Calculated properties

Task: estimate the HSE06 ΔSCF on r2SCAN+rVV10 geometries result for an O atom (in H2HfO2; bonded to H and Hf, and to Hf of the surface) of the adsorbed product of the step O-H* + O-Hf(OH)3* → (O)2Hf(OH)2* + H2O (earlier: HfCl4 binds at O-H and loses Cl as HCl, then H2O replaces the grafted group's Cl with OH, releasing HCl (three times)) on surface-hydroxylated m-HfO₂(-111) (2.3 OH_t and 2.3 OH_br per nm²) (coverage 0.76 per nm²) (remark: its lab check passed, but had no case like this; the product may have lower forms).
Answer: core-level O 1s binding energy (from the vacuum level of the adsorbate-free surface, calibrated to one measured line) 537.37 eV and core-level O 1s binding-energy shift (relative to the substrate's own line) 2.18 eV

Q: What does PBEsol ΔSCF on r2SCAN+rVV10 geometries give for an O atom (bonded to V; accepting an H bond from O) of intact adsorbed VOCl3 on α-cristobalite SiO2(101) with 4.9 single silanols per nm² (coverage 0.61 per nm²) (remark: its lab check passed, but had no case like this)?
A: The core-level O 1s binding energy (from the vacuum level of the adsorbate-free surface, calibrated to one measured line) is 537.57 eV and the core-level O 1s binding-energy shift (relative to the substrate's own line) is -0.37 eV.

Q: What does PBEsol ΔSCF on r2SCAN+rVV10 geometries give for a surface O atom (bonded to 2 Al, and to Mo of the adsorbate; level with the adsorbate-free surface's top heavy atom) beside the adsorbed product of the step O-H* + MoOCl4 → O-MoOCl3* + HCl on hydroxylated alpha-phase Al₂O₃ (0001) with 15.3 × 10¹⁴ bridging OH groups per cm² (coverage 0.73 per nm²) (remark: its lab check passed, but had no case like this; the product may have lower forms)?
A: The core-level O 1s binding energy (from the vacuum level of the adsorbate-free surface, calibrated to one measured line) is 534.79 eV and the core-level O 1s binding-energy shift (relative to the substrate's own line) is 0.45 eV.